Simulation summary

Compound; Symmetry; Case; Theory; Average DOS within approximately ±0.2 eV of the Fermi level [states/eV per atom]; ΔE vs. the undeformed cell [meV atom⁻¹]; σ (uniaxial, tension positive) [GPa]
Co2PtSi3Ti3; Cm, monoclinic; under uniaxial strain of +2% in the [001] direction; GGA-PBEsol; 0.707; 2.841; 3.285